Task: estimate the HSE06 result for CsZn4Bi3 (P4/mmm).
Answer: calculated energy band gap 0.00 eV

Q: What does MACE-MPA-0 (machine-learned potential) give for CaCuSi2 (P63/mmc) (remark: without LO-TO splitting)?
A: The top zone-centre optical mode is 287 cm-1.

Task: estimate the PET-MAD-S 1.6 (machine-learned potential) result for YPdLi4 (F-43m).
Answer: lowest optical phonon frequency at Γ (imaginary shown as negative) 78.43 cm-1

Task: estimate the GGA-PBEsol result for KBaSeBr (P4/mmm).
Answer: volume per atom 34.9 Å^3/atom